Computed values

Task: estimate the B2GP-PLYP-D3(BJ)//ωB97X-D3(BJ) result for the electron-induced heterolytic cleavage FeOF2 → FeOF⁺ + F⁻ in the gas phase (remark: not checked against measurements; spin-contaminated; an electronic state is unsure; a ground state's spin is unsure).
Answer: thermochemical threshold energy at 0 K 10.38 eV

Task: estimate the B2GP-PLYP-D3(BJ)//ωB97X-D3(BJ) result for the gas-phase ion-pair formation e⁻ + GaMe(OtBu) → Ga(OtBu)⁺ + CH3⁻ + e⁻ (remark: not checked against measurements).
Answer: thermochemical threshold energy at 0 K 9.69 eV

Task: estimate the PBE0-D3(BJ)//ωB97X-D3(BJ) result for dissociative electron ionisation of an isolated C2F5CH2OH molecule giving neutral CF3CF2CHOH, H⁺ and 2 outgoing electrons (parent molecule: 2,2,3,3,3-pentafluoro-1-propanol).
Answer: thermochemical threshold energy at 0 K 17.46 eV

Q: What does B2GP-PLYP-D3(BJ)//ωB97X-D3(BJ) give for the gas-phase dissociative electron attachment e⁻ + GeF4(NMe3) → GeF4⁻ + NMe3 (remark: not checked against measurements)?
A: The thermochemical threshold energy at 0 K is -0.36 eV.

Task: estimate the ωB97M-V//ωB97X-D3(BJ) result for the gas-phase ion-pair formation e⁻ + MoBr2(CO)3 → MoBr2(CO)2⁻ + CO⁺ + e⁻ (remark: not checked against measurements; a ground state's spin is unsure).
Answer: thermochemical threshold energy at 0 K 12.18 eV

Q: What does ωB97M-V//ωB97X-D3(BJ) give for the electron-induced heterolytic cleavage SiCl2(NH3) → SiCl(NH3)⁺ + Cl⁻ in the gas phase (remark: not checked against measurements)?
A: The thermochemical threshold energy at 0 K is 6.98 eV.

Task: estimate the PBE0-D3(BJ)//ωB97X-D3(BJ) result for the gas-phase dissociative electron attachment e⁻ + ZnEtI → ZnI + C2H5⁻ (remark: not checked against measurements).
Answer: thermochemical threshold energy at 0 K 3.07 eV

Q: What does PBE0-D3(BJ)//ωB97X-D3(BJ) give for the gas-phase dissociative electron attachment e⁻ + Al(tBu)2 → Al(tBu) + tBu⁻ (remark: not checked against measurements)?
A: The thermochemical threshold energy at 0 K is 1.58 eV.

Task: estimate the ωB97M-V//ωB97X-D3(BJ) result for the ion-pair process e⁻ + GeH3(NiPr2)(g) → GeH3⁻(g) + NiPr2⁺(g, rearranged) + e⁻ (remark: not checked against measurements).
Answer: thermochemical threshold energy at 0 K 6.38 eV

Q: What does ωB97M-V//ωB97X-D3(BJ) give for the dissociative attachment process e + H2NCH2CH2NH2 → H⁻ + NH2CHCH2NH2 in the gas phase (parent molecule: ethylenediamine) (remark: not checked against measurements)?
A: The thermochemical threshold energy at 0 K is 3.04 eV.

Task: estimate the ωB97M-V//ωB97X-D3(BJ) result for the gas-phase dissociative ionization e⁻ + c-C3F6 → C3F5⁺ (SMILES F[C]1C(F)(F)C1(F)F) (rearranged) + F + 2 e⁻ (parent molecule: hexafluorocyclopropane).
Answer: thermochemical threshold energy at 0 K 11.53 eV

Q: What does B2GP-PLYP-D3(BJ)//ωB97X-D3(BJ) give for the gas-phase ion-pair formation e⁻ + Ir(MeCp)(C2H4) → Ir(MeCp)⁻ + C2H4⁺ + e⁻ (remark: not checked against measurements)?
A: The thermochemical threshold energy at 0 K is 12.42 eV.

Q: What does B2GP-PLYP-D3(BJ)//ωB97X-D3(BJ) give for the electron-induced heterolytic cleavage FeO(OH) → Fe(OH)⁺ + O⁻ in the gas phase (remark: not checked against measurements; a ground state's spin is unsure)?
A: The thermochemical threshold energy at 0 K is 10.68 eV.

Q: What does r2SCAN-D4//ωB97X-D3(BJ) give for the gas-phase dissociative ionization e⁻ + In(SiMe3)Cl2 → In(SiMe3)Cl + Cl⁺ + 2 e⁻ (remark: not checked against measurements)?
A: The thermochemical threshold energy at 0 K is 16.94 eV.

Q: What does CCSD(T)//ωB97X-D3(BJ) give for the gas-phase dissociative ionization e⁻ + OsCp → Os⁺ + Cp + 2 e⁻ (remark: not checked against measurements; a large triples correction; a structure keeps a stray imaginary mode)?
A: The thermochemical threshold energy at 0 K is 11.75 eV.

Q: What does ωB97M-V//ωB97X-D3(BJ) give for the Ge(OH)⁺ + OH + 2e⁻ channel in electron ionization of gas-phase Ge(OH)2 (remark: not checked against measurements)?
A: The thermochemical threshold energy at 0 K is 11.29 eV.

Q: What does r2SCAN-D4//ωB97X-D3(BJ) give for the gas-phase dissociative ionization e⁻ + i-C3F7CN → CF3CF(CF2)CN + F⁺ + 2 e⁻ (parent molecule: heptafluoroisobutyronitrile)?
A: The thermochemical threshold energy at 0 K is 22.66 eV.

Task: estimate the B2GP-PLYP-D3(BJ)//ωB97X-D3(BJ) result for the gas-phase dissociative ionization e⁻ + Cu(OH)(dmap) → Cu(dmap)⁺ + OH + 2 e⁻ (dmap: 1-dimethylamino-2-propoxo) (remark: not checked against measurements).
Answer: thermochemical threshold energy at 0 K 10.36 eV

Task: estimate the r2SCAN-D4//ωB97X-D3(BJ) result for the VO(NH2)⁺ + NH2 + 2e⁻ channel in electron ionization of gas-phase VO(NH2)2 (remark: not checked against measurements).
Answer: thermochemical threshold energy at 0 K 11.47 eV

Task: estimate the CCSD(T)//ωB97X-D3(BJ) result for the gas-phase dissociative electron attachment e⁻ + Si(OH)(OEt) → Si(OH) + OEt⁻ (remark: not checked against measurements).
Answer: thermochemical threshold energy at 0 K 3.20 eV

Q: What does ωB97M-V//ωB97X-D3(BJ) give for dissociative electron attachment to gas-phase RhCl(NH2) yielding Rh(NH2)⁻ + Cl (remark: not checked against measurements; a ground state's spin is unsure; spin-contaminated)?
A: The thermochemical threshold energy at 0 K is 2.69 eV.

Task: estimate the B2GP-PLYP-D3(BJ)//ωB97X-D3(BJ) result for the gas-phase ion-pair formation e⁻ + Mo(EtCp)(CO) → Mo(CO)⁺ + EtCp⁻ + e⁻ (remark: not checked against measurements; spin-contaminated).
Answer: thermochemical threshold energy at 0 K 9.10 eV

Task: estimate the ωB97M-V//ωB97X-D3(BJ) result for the gas-phase dissociative electron attachment e⁻ + WHCl5 → WCl5 + H⁻ (remark: not checked against measurements).
Answer: thermochemical threshold energy at 0 K 0.47 eV

Task: estimate the ωB97M-V//ωB97X-D3(BJ) result for the gas-phase dissociative electron attachment e⁻ + BiPh3 → BiPh2⁻ + Ph (remark: not checked against measurements).
Answer: thermochemical threshold energy at 0 K 1.21 eV

Q: What does CCSD(T)//ωB97X-D3(BJ) give for the gas-phase dissociative electron attachment e⁻ + BH2(vinyl) → BH(vinyl) + H⁻ (remark: not checked against measurements)?
A: The thermochemical threshold energy at 0 K is 3.72 eV.

Task: estimate the PBE0-D3(BJ)//ωB97X-D3(BJ) result for the gas-phase dissociative electron attachment e⁻ + HNsBu2 → CH3CH2CH(CH3)NHC(CH3)CH2CH3⁻ + H (parent molecule: di-sec-butylamine) (remark: not checked against measurements).
Answer: thermochemical threshold energy at 0 K 3.77 eV

Q: What does r2SCAN-D4//ωB97X-D3(BJ) give for the Sn(OH)3⁺ + OH + 2e⁻ channel in electron ionization of gas-phase Sn(OH)4 (remark: not checked against measurements)?
A: The thermochemical threshold energy at 0 K is 11.71 eV.

Task: estimate the ωB97M-V//ωB97X-D3(BJ) result for the gas-phase ion-pair formation e⁻ + GaFBr → GaBr⁺ + F⁻ + e⁻ (remark: not checked against measurements).
Answer: thermochemical threshold energy at 0 K 9.35 eV

Task: estimate the B2GP-PLYP-D3(BJ)//ωB97X-D3(BJ) result for the gas-phase dissociative electron attachment e⁻ + SnMe2F2 → SnMeF2 + CH3⁻ (remark: not checked against measurements).
Answer: thermochemical threshold energy at 0 K 2.94 eV

Task: estimate the ωB97M-V//ωB97X-D3(BJ) result for the gas-phase dissociative electron attachment e⁻ + NiCl2(cod) → NiCl2⁻ + cod (cod: 1,5-cyclooctadiene) (remark: not checked against measurements).
Answer: thermochemical threshold energy at 0 K -1.69 eV

Q: What does r2SCAN-D4//ωB97X-D3(BJ) give for the EI fragmentation GaO + e⁻ → O⁺ + Ga + 2e⁻ in the gas phase (remark: not checked against measurements)?
A: The thermochemical threshold energy at 0 K is 18.05 eV.

Task: estimate the CCSD(T)//ωB97X-D3(BJ) result for dissociative electron capture by La(NH2)3 in the gas phase giving La(NH2)2 + NH2⁻ (remark: not checked against measurements).
Answer: thermochemical threshold energy at 0 K 3.27 eV